Task: estimate the rVV10 result for a sheet of FeGeOSe in Pca21 (2 layers) (remark: not the ground state).
Answer: magnetic moment 1.00 μB/atom

Q: What does DFT-HSE06 give for Ir substituting for Zn in chalcopyrite ZnGeP2 in I-42d (1 in 8)?
A: The theoretical widest gap near the Fermi level is 0.545 eV, the theoretical gap between filled and empty levels is 0.000 eV and the largest spin moment on one atom is 0.331 μB.
Experiment gives undoped ZnGeP2 (chalcopyrite, I-42d) a band gap of 2.2 eV (298 K).

Q: What does DFT-HSE06 give for lead substituting for calcium (Pb_Ca) in fluorite CaF₂ (1 in 16)?
A: The lattice constant a is 5.500 Å, the mean distance from the doped site to its 8 nearest neighbours is 2.503 Å and the change in volume per atom is 1.812 %.

Q: What does r²SCAN+D4 give for a 2D slab of Al₂S₂Se in C2/m (1 layer) (remark: doubtful)?
A: The ionization potential is 6.10 eV.

Q: What does DFT-PBEsol give for Au₂Ba₃OSr in Immm?
A: The density of states within about 0.4 eV of the Fermi level is 0.720 states/eV per atom.

Q: What does DFT-HSE06 give for rhodium substituting for platinum (Rh_Pt) (4-fold site) in CoGe₄La₂Pt₃ in C222 (1 in 9)?
A: The density of states within about 0.4 eV of the Fermi level is 0.397 states/eV per atom, the spin polarisation near the Fermi level is -3.66 %, the net spin moment of the cell is 5.529 μB and the largest spin moment on one atom is 1.896 μB.

Q: What does PET-MAD-S 1.6 (machine-learned potential) give for Pd₆YZn₅ in Cmmm?
A: The formation energy is -0.64 eV/atom.

Task: estimate the rMS-RPBEl result for SbAsSSe2 in Cm (remark: doubtful: it includes the strain energy of another functional's geometry).
Answer: energy of mixing from Sb2SSe2 and As2SSe2 in the R-3m structure -1.725 meV/atom

Task: estimate the DFT-PBEsol result for the (100) surface of Pd₂Si₂Sr in I4/mmm (8.5 Å film).
Answer: density of states within about 0.2 eV of the Fermi level 0.609 states/eV per atom

Q: What does DFT (LDA) give for a 2D slab of MoS₂Te₂Zr in Cm (2 layers)?
A: The theoretical band gap is 0.00 eV.

Task: estimate the vdW-DF2 result for the (0001) surface of MoV₄ in R-3m (17.4 Å film).
Answer: work function 3.53 eV

Task: estimate the r²SCAN+D3(BJ)-ATM result for tellurium substituting for iodine (Te_I) (5-fold site) in FI₂KSn in P2₁/m (1 in 12) (remark: doubtful: it includes the strain energy of another functional's geometry).
Answer: substitution energy 1.92 eV